- NbPdSi (Pnma), r2SCAN structure, axes b < a < c: PBEsol ballistic conductance per area (across the (001) plane) 0.414 ×10¹⁵ S/m², ballistic conductance per area (across the (100) plane) 0.395 ×10¹⁵ S/m², ballistic conductance per area (across the (010) plane) 0.395 ×10¹⁵ S/m², ballistic conductance per area (across the (110) plane) 0.391 ×10¹⁵ S/m², ballistic conductance per area (across the (101) plane) 0.414 ×10¹⁵ S/m², ballistic conductance per area (across the (011) plane) 0.388 ×10¹⁵ S/m²
- Lu2Ir3Si5 (Ibam), r2SCAN-optimized geometry with lattice parameters c < a < b: r²SCAN + SOC ballistic conductance per area (across the (001) plane) 0.207 ×10¹⁵ S/m², ballistic conductance per area (across the (100) plane) 0.200 ×10¹⁵ S/m², ballistic conductance per area (across the (010) plane) 0.208 ×10¹⁵ S/m², ballistic conductance per area (across the (110) plane) 0.214 ×10¹⁵ S/m², ballistic conductance per area (across the (101) plane) 0.208 ×10¹⁵ S/m², ballistic conductance per area (across the (011) plane) 0.209 ×10¹⁵ S/m²
- Nb5Pt3O (P6_3/mcm), crystal structure from r2SCAN: HSE06 ballistic conductance per area (across the (0001) plane) 0.468 ×10¹⁵ S/m², ballistic conductance per area (across the (10-10) plane) 0.253 ×10¹⁵ S/m², ballistic conductance per area (across the (11-20) plane) 0.253 ×10¹⁵ S/m², ballistic conductance per area (across the (10-11) plane) 0.417 ×10¹⁵ S/m²
- β-molybdenum monoboride (Cmcm): RPBE (remark: not checked against measurements) ballistic conductance per area (across the (001) plane) 1.22 ×10¹⁵ S/m², ballistic conductance per area (across the (100) plane) 0.913 ×10¹⁵ S/m², ballistic conductance per area (across the (010) plane) 0.974 ×10¹⁵ S/m², ballistic conductance per area (across the (110) plane) 0.931 ×10¹⁵ S/m², ballistic conductance per area (across the (101) plane) 1.05 ×10¹⁵ S/m², ballistic conductance per area (across the (011) plane) 1.18 ×10¹⁵ S/m²